First-principles data

Ca2 Ge1 In2 Sr1 (Cmcm, #63), relaxed using the r2SCAN functional, a the shortest axis and c the longest
functional: r2SCAN with spin–orbit coupling
product ρλ of resistivity and mean free path (constant mean free path, along a): 14.4 ×10⁻¹⁶ Ω m²
product ρλ of resistivity and mean free path (constant mean free path, along b): 100 ×10⁻¹⁶ Ω m²
product ρλ of resistivity and mean free path (constant mean free path, along c): 118 ×10⁻¹⁶ Ω m²
product ρλ of resistivity and mean free path (constant mean free path, from the conductivity's mean over directions): 34.2 ×10⁻¹⁶ Ω m²